TiSiO4 (R-3m); DFT-PBE; volume 21 Å³/atom
ordered Ga1.5Al0.5O3 (R3), +1% (0001) biaxial strain; GFN1-xTB (tight binding); volume 10 Å³/atom
Ni2AgSn (Fm-3m); DFT-PBE; volume 15 Å³/atom
ordered Cd0.4Zn0.6Se0.2Te0.8 (R3m), pressure: 1 GPa; rev-vdW-DF2; volume 30 Å³/atom
NbSiGeC (R3m); PW91; volume 17 Å³/atom
TaGeSi (Fdd2), +1.5% uniaxial strain along [100]; PET-OMat-S (machine-learned potential); volume 16 Å³/atom
GeSi4C (Imm2); PET-OMat-S (machine-learned potential); shear modulus (Hill average) 64.37 GPa; Young's modulus (Hill average) 159.3 GPa
TiO2(B) (C2/m); GFN1-xTB (tight binding); mean electron effective mass 2.45 m_e; vs lab value: TiO2 (anatase, I41/amd): electron mass 1 m_e (single crystal)
AgPO3 (silver metaphosphate) (R3m); SevenNet-l3i5 (machine-learned potential) (remark: doubtful: the cell is unstable against strain in DFT); elastic constant C11 10.55 GPa; elastic constant C12 70.24 GPa; elastic constant C13 9.97 GPa; elastic constant C33 31.15 GPa; elastic constant C44 -37.98 GPa
ordered W0.5Mo0.5SeTe (P3m1); optB88-vdW; calculated band gap 0.7 eV
ordered Ga0.5In0.5CuO2 (P-3m1); DFT-PBEsol; volume 13 Å³/atom
ordered Ge0.5Si2.5N4 (Pm); DFT-PBE; calculated band gap 3.9 eV
ordered Hf0.5Zr0.5Se2 (P-4m2); DFT-PBE; volume 24 Å³/atom
Ni6PtFe (P4/mmm); DFT-PBEsol; volume 11 Å³/atom
MgBaAg2P2O8 (P-3m1); DFT-PBEsol; elastic Debye temperature 366.6 K
ordered In0.25Al0.75P0.5As0.5 (R3m), -2.25% biaxial strain parallel to (0001), zero out-of-plane strain; DFT-PBEsol; hole mass (harmonic mean over directions) 0.289 m_e; energy relative to the unstrained cell 13.88 meV/atom; mean in-plane stress, positive in tension -4.496 GPa